transition-state theory on r2SCAN+rVV10 (no better than guessing on published processes) gives the initial uptake of MoCl5 after the inhibitor 1,3-dimethylimidazol-2-ylidene (100 Pa; a layer with a one-molecule gap in each cell wherever it stays) on uncovered W(110) vs. NH2/NH-terminated amorphous Si3N4 (4.3 and 4.3 per nm² respectively) (precursor at 10 Pa) (remark: this method missed its lab check on sticking probabilities; first steps on ideal surfaces, not a film's selectivity; one patch of a glass that a learned potential made; the slab has a lower form; this approach missed its lab check on selectivity; uptake on Si3N4 may be too high; uptake on W(110) may be too high) a log10 of the uptake rate ratio of W(110) to Si3N4 at 250 °C of 0.0, a log10 of the uptake rate ratio of W(110) to Si3N4 at 400 °C of 0.1 and a log10 of the uptake rate ratio of W(110) to Si3N4 at 550 °C of 0.5.